Computed values

| Compound | Symmetry | Case | Functional | Result |
|---|---|---|---|---|
| ThSb3N | P4/nmm | - | r2SCAN+rVV10 | shear modulus 31 GPa; Young's modulus 83 GPa |
| Bi$_{2}$Au$_{3}$Ag | R$\bar{3}$m | - | r2SCAN+rVV10 | bulk modulus 109 GPa |
| W$_{4}$Ti$_{14}$B$_{4}$C$_{17}$ | R$\bar{3}$m | (0001) surface | DFT (r2SCAN) | work function 6.53 eV |
| AlMnTi | Imma | (1 0 3) surface | DFT (r2SCAN) | work function 4.16 eV |